Calculated properties

* thortveitite-type indium digermanate (No. 12): DFT (r2SCAN) modulus of rigidity (G) 54 GPa, elastic modulus (E) 144 GPa
* CaCo2Si2 (I4/mmm): r2SCAN+rVV10 modulus of rigidity (G) 93 GPa, elastic modulus (E) 223 GPa
* wurtzite LiBr (P63mc): DFT (r2SCAN) modulus of rigidity (G) 7 GPa, elastic modulus (E) 19 GPa [observed: LiBr (NaCl structure, Fm-3m): Young's modulus 37.67 GPa (polycrystal, 298 K, Voigt-Reuss-Hill average of single-crystal constants, from single-crystal elastic constants); LiBr (rock salt, Fm-3m): shear modulus 15.06 GPa (295 K, Hill average of single-crystal elastic constants, ultrasonic pulse)]
* NbBS (R-3m): r2SCAN+rVV10 modulus of rigidity (G) 52 GPa, elastic modulus (E) 130 GPa